Computed values

Calculations on a surface Si atom (bonded to 3 Si, and to B of the adsorbate; 0.2 Å below the adsorbate-free surface's top heavy atom) beside reacted B2H6 (rearranged) on unpassivated silicon (100) in the p(2×2) tilted-dimer structure (at a coverage of 0.85/nm²) with r2SCAN+rVV10 (remark: other products may be lower) yield a minimum Si–Si bond length of 2.36 Å, a longest Si–Si bond length of 2.37 Å and a r(Si_surf–B_ads) of 2.03 Å.